Calculated properties

When TiPt7Si2 (I4/mmm) is calculated with DFT-r2SCAN, the field gradient Vzz (Si) is 0.33 ×10²¹ V/m². When yttrium vanadate (I4₁/amd) (using the r²SCAN-relaxed structure) is calculated with r2SCAN with independent particles and G0W0's gap, where absorption reaches 1 per μm, the calculated optical gap is 5.33 eV. Measurements on it find a band gap of 3.5 eV. We ran DFT-r2SCAN on YAlO3 (Pmc21) (remark: signs depend on the cell's orientation) and found that its electrons' part of the Pockels coefficient (r23) is 0.00 pm/V and its electrons' part of the Pockels coefficient (r42) is 0.00 pm/V. We ran DFT-r2SCAN on the Ti-V-Sn compound TiV₆Sn₆ (P6/mmm) and found that its mean Bader charge (Ti) is 1.21 e, its mean Bader charge (V) is 0.56 e and its mean Bader charge (Sn) is -0.77 e. When terbium dysprosium chloride (TbDyCl₃) (C2/m) is calculated with r2SCAN+rVV10 shifted to the HSE06 gap (remark: 4f levels left out), the direct absorption at 589 nm is 25 per μm. We ran DFT-r2SCAN on the W-Fe-Ir compound WFe₂Ir (P4/mmm) and found that its field gradient Vzz (Ir) is 11.0 ×10²¹ V/m² and its field gradient's asymmetry (Ir) is 0.00. We ran DFT-r2SCAN on the Ir-Ni-Ga compound Ir₂NiGa (P4/mmm) and found that its field gradient Vzz (Ir) is -2.33 ×10²¹ V/m², its field gradient's asymmetry (Ir) is 0.24, its quadrupole coupling size (Ir) is 45.9 MHz and its highest NQR line (Ir) is 23.2 MHz. We ran r2SCAN + spin-orbit coupling on the Nb-V-Pd compound NbVPd₄ (C2/m) and found that its orbital moments (spins along [0.63 0 1], V) is -0.006 μB and its orbital moments (spins along b, V) is 0.006 μB.